DFT results

We ran rev-vdW-DF2 on r2SCAN+rVV10 geometries on one Ru atom on free-standing pristine graphene (remark: not checked against measurements) and found that its energy barrier for passing through the monolayer from the landing site is 7.30 eV.
We ran r2SCAN with HSE06 band edges on N on O's site in alpha-TeO2 (P41212) (remark: an unsure finite-size correction; the host's gap may be too narrow; this method missed its lab check) and found that its (2+/5+) level relative to the valence band maximum is 1.27 eV and its (2+/5+) level's depth below the conduction band minimum is 2.89 eV.
We ran transition-state theory on HSE06-D3(BJ)//r2SCAN+rVV10 on the reaction O-H* + HfCp2Cl2 → O-Hf(C5H5)Cl2* + CpH (HfCp2Cl2 = dichlorobis(cyclopentadienyl)hafnium) on β-Si3N4(0001) surface with OH and NH densities of 6.0 and 6.0 nm⁻², respectively (1.50 nm² supercell, gas pressure 10 Pa) (remark: r2SCAN+rVV10 missed its lab check on sticking probabilities; the slab has a lower form; with estimated vibrations) and found that its log10 of the net rate per site in s⁻¹ at 150 °C, for this reaction in the absence of competing ones is -11.1, its log10 of the net rate per site in s⁻¹ at 250 °C, for this reaction in the absence of competing ones is -9.2, its log10 of the net rate per site in s⁻¹ at 350 °C, for this reaction in the absence of competing ones is -7.9 and its log10 of the net rate per site in s⁻¹ at 450 °C, for this reaction in the absence of competing ones is -6.9.
We ran DD-RSH-CAM on an Y-on-In substitution (Y(In)) in ZnInGaO4 (R3m) (remark: the carriers may be the host's own; a charge may not be stable) and found that its max. stable charge state q is 2 e.
We ran optB88-vdW//r2SCAN+rVV10 on the reaction HfCp(OMe)3 → C8H13HfO3* + H* (by C-H scission; HfCp(OMe)3 = (cyclopentadienyl)trimethoxohafnium) at a full inhibitor layer of acetylacetone (enol) (bound by Hacac → C5H7O2* + ½ H2; 2.7 per nm²), less one molecule per cell, on clean (110) surface of tungsten (cell footprint 1.48 nm²) (remark: not checked against measurements; other bonds change too) and found that its ΔE, separated reactants → adsorbed products is -2.60 eV.
We ran RPBE-D3//r2SCAN+rVV10 on N2 adsorbed on Si(100)-(2×1), with one NH2 and one H on each dimer, and every NH2 on the same side of the row (coverage 0.85 per nm², intact) (remark: not checked against measurements) and found that its E_ads (negative for stable adsorption) is -0.11 eV.
When an ordered monolayer of the carboxylic acid C13H26O2 (R-COOH → RCOO* + H*, R = dodecyl, H* on a surface anion) on clean (111) facet of Cu2O (areal density 4.84 nm⁻², 3-molecule supercell) is calculated with BEEF-vdW on rev-vdW-DF2 geometries (remark: not checked against measurements; a non-stoichiometric surface may be more stable; not every molecule is bonded to the surface; protons moved, so the layer isn't quite the equation's product; includes a rearrangement of the surface), the monolayer formation energy per molecule from the uncoated substrate and the vapor (negative values favorable) is -1.72 eV.
When the gas-phase reaction Cu(dmp) → Cu + dmp (dmp: 3-dimethylaminopropyl) is calculated with PBE0-D3(BJ), the length of the Cu-C bond to the dissociating ligand before dissociation is 1.921 Å, the length of the Cu-N bond to the dissociating ligand before dissociation is 2.207 Å, the cumulative Wiberg-Mayer bond order of the leaving ligand to the remaining fragment is 0.90, the net Bader charge on the leaving group in the reactant is -0.30 e and the ΔE_elec for dissociation into unrelaxed fragments is 274 kJ/mol.
When the gas-phase reaction La(OSiMe3)3 → La(OSiMe3)2 + OSiMe3 is calculated with ωB97M(2)//PBE0-D3(BJ) (remark: not checked against measurements), the enthalpy of bond dissociation at 298 K is 525.4 kJ/mol.
We ran PBEsol (partly with r2SCAN force constants) + T-matrix and Boltzmann transport on interstitial Ni in monoclinic HfO2 (P21/c) (charge +2, no free-carrier scattering, 1e20 defects/cm³) (remark: the same calculation in r2SCAN missed its lab check on dopants that give free carriers; the defect's scattering is probably a little low; the host's anharmonic force constants fit less well than usual) and found that its average defect scattering rate of 1.5 THz phonons from the force-constant difference alone is 3.2 ns⁻¹, its average defect scattering rate of 2 THz phonons from the force-constant difference alone is 8.0 ns⁻¹, its average defect scattering rate of 3 THz phonons from the force-constant difference alone is 35 ns⁻¹, its average defect scattering rate of 4 THz phonons from the force-constant difference alone is 65 ns⁻¹, its average defect scattering rate of 6 THz phonons from the force-constant difference alone is 100 ns⁻¹ and its average defect scattering rate of 8 THz phonons from the force-constant difference alone is 98 ns⁻¹.
When the aqueous Ge(OH)3-SnH3 + HF2⁻ reaction (Ge–Sn cleavage, GeSn cluster model) (plus 3 explicit H2O, etchant conc. 1 M, proceeding associatively) is calculated with r2SCAN-D4/SMD//B3LYP-D4 (remark: this method missed its lab check), the overall free-energy barrier ΔG‡ (25 °C, largest climb from the reactants or any earlier minimum) is 94.9 kJ/mol and the log10(k_Eyring/s⁻¹) per bond at 25 °C with 1 mol/L etchant is -3.8.
When a single Ru adatom on monolayer WSe2 is calculated with PBEsol (remark: the same calculation in r2SCAN+rVV10 missed its lab check on barriers), the ΔE_hop, easy direction is 1.203 eV.
We ran r2SCAN+rVV10 on an unsupported 8-cation-layer (011) slab cleaved from ferroelectric o-Hf0.5Zr0.5O2 (Pca21) (polar axis along c, alternating Hf and Zr planes, 4 H2O adsorbed per 37 Å² surface cell on each side) (remark: not checked against measurements; some molecules are loosely bound and turn easily; sensitive to the arrangement of H; the k-mesh can miss a band edge) and found that its IE (positive polar face) is 4.13 eV, its ionization energy of the negative polar surface is 6.01 eV, its χ (P⁺ surface) is 0.95 eV, its depth of the conduction band minimum below the vacuum level of the negative polar face is 2.84 eV and its computed E_gap (counting any surface states) is 3.17 eV.
When the gas-phase dissociative electron attachment e⁻ + Co(allyl)(CO)3 → Co(CO)3 + allyl⁻ is calculated with r2SCAN-D4//ωB97X-D3(BJ) (remark: not checked against measurements; the double hybrid and the other functionals disagree), the thermodynamic threshold energy at 0 K is 2.06 eV.
When C on the S sublattice in 2D Janus MoSSe (2H, free-standing monolayer) is calculated with HSE06 (remark: not checked against measurements), the formation energy when neutral (from graphite and α-S) is 3.99 eV.
We ran rev-vdW-DF2 on dissociation of adsorbed SiF2I2 into SiF2I* and I* on Si-terminated t-MoSi2(112) (tetragonal) (remark: not checked against measurements) and found that its reaction energy with each species adsorbed separately is -1.46 eV.
We ran ωB97X-D3(BJ) on the reactant complex of the gas-phase silylation AlCl3 + SiHCl3 → Al(SiCl3)Cl2 + HCl (singlet) and found that its H-Cl bond distance (bond that forms during the reaction) is 3.09 Å and its Mayer bond order for the hydrogen–chlorine bond established in the course of the reaction is 0.00.
We ran PBEsol on rescaled r2SCAN geometries on a free-standing 0.44 nm thick (0001) film of TaSi2 (P6222) (2 monolayers) (remark: not checked against measurements) and found that its excess energy with respect to bulk at 0 K is 0.985 eV atom⁻¹ and its effective surface energy γ_eff at 0 K (excess energy per nominal area) is 2.40 J/m².
When HF-assisted hydrolysis of the Si–N bond in the silicon nitride cluster model Si(NH2)3-N(SiH3)2 in aqueous solution (plus 3 explicit H2O, etchant conc. 1 M, proceeding associatively) is calculated with ωB97M-V/SMD//B3LYP-D4 (remark: this method missed its lab check), the reactant-complex free energy at 25 °C, referenced to the free reactants is -0.7 kJ/mol, the Gibbs energy of activation Δ‡G for TS1 measured from the isolated reactants (formation of the Si-O bond, 25 °C) is 31.7 kJ/mol, the Gibbs free energy at 25 °C of adduct intermediate Int1 referenced to the infinitely separated reactants is -0.5 kJ/mol, the free energy of the second transition state (2 hydrogen transfers) with respect to the isolated reactants at 25 °C is 15.2 kJ/mol, the Gibbs energy ΔG of the 2nd intermediate (addition complex) relative to the infinitely separated reactants at 25 °C is 3.1 kJ/mol and the G(TS3, 2 H transfers) − ΣG(isolated reactants) at 25 °C is 14.5 kJ/mol.
We ran r2SCAN+rVV10 on a short-circuited V(001)/PbTiO3(001)/V(001) capacitor with a tetragonal P4mm film (17 cation planes thick, ending in TiO2, bcc V strained to fit the film, abrupt single-domain model, at the interface that the polarization points toward) (remark: not checked against measurements; the electrode is strained by up to 7.9%) and found that its vertical distance between the outermost film cations and the electrode's surface plane is 1.89 Å, its vertical buckling in the electrode's terminating layer at the interface is 0.00 Å, its Bader charge per unit area of the electrode half nearer the interface is 3.14 e/nm², its mean Bader charge q_Bader of the film's outermost O is -1.30 e and its z(outermost O) − z(outermost cations) in the film (z pointing outward) is -0.10 Å.
We ran a collision-limit estimate on r2SCAN-D4//PBE0-D3(BJ) on the gas-phase reaction LaCl3(PH3) → LaCl3 + PH3 (remark: not checked against measurements) and found that its common logarithm of an upper bound on the high-pressure-limit rate constant in s⁻¹ at 200 °C is 10.2, its common logarithm of an upper bound on the high-pressure-limit rate constant in s⁻¹ at 300 °C is 11.4 and its common logarithm of an upper bound on the high-pressure-limit rate constant in s⁻¹ at 400 °C is 12.2.
We ran r2SCAN+rVV10 on antipolar orthorhombic (Pbca) ZrO2 with Al on 6.25% of the cation sites and compensating vacancies on 1.56% of the O sites (clamped to the polar phase's (001) plane at -3% biaxial strain, in its own lowest orientation, one quasi-random Zr30Al2O63 cell) and found that its cell volume divided by the number of cation sites is 32.91 Å^3 and its average in-plane stress (positive = tensile, negative = compressive) is -3.5 GPa.
We ran HSE06 on Cr on Ga's site in beta-Ga2O3 (C2/m) (charge +2, spin 1/2, on the Ga site with 4 O at a mean 1.84 Å, about Cs symmetry, nucleus: Ga with 4 O at 1.82 to 1.92 Å, 3.06 Å from the atom with the most spin, mean of 2 alike) (remark: the isotropic part lacks core polarization) and found that its ⁶⁹Ga isotropic hyperfine coupling is 37.8 MHz and its anisotropic part (A∥ − a_iso)/2 of the ⁶⁹Ga hyperfine interaction is 3.27 MHz.
We ran RPBE//rev-vdW-DF2 on *CH3CH2CH3 → *CH3CH2CH2 + *H on NiSi2(111) (Si-terminated) and found that its energy of the activated complex relative to the reactant in the gas phase is 1.90 eV.